DFT results

Pt8Al (space group I4/mmm), -3% uniaxial strain along [001]
functional: OFR2
average volume per atom: 15 Å³/atom

tetragonal As2 Ni1 Sr1 Ti1 (space group I4̄m2)
functional: r²SCAN
average volume per atom: 20 Å³/atom

TaNbW2Co8 (space group P3m1), -3% uniaxial strain along [1-100]
functional: PBEsol
average volume per atom: 12 Å³/atom

trigonal Bi1 Cl6 K1 Mn1 (space group P312), spins alternating (10-11) planes
functional: PBEsol
average volume per atom: 30 Å³/atom

orthorhombic Cu1 Hf1 Pb1 (space group Pnma), +1% biaxial strain in the (100) plane
functional: PBEsol
average volume per atom: 19 Å³/atom

cubic Au1 Na3 Te2 (space group I4₁32)
functional: r²SCAN
average volume per atom: 30 Å³/atom

orthorhombic Ba3 Ni1 (space group Cmmm)
functional: r²SCAN
average volume per atom: 49 Å³/atom

trigonal Br1 Ca2 H3 (space group P3̄m1), -0.8% uniaxial strain along [0001]
functional: PBEsol
average volume per atom: 14 Å³/atom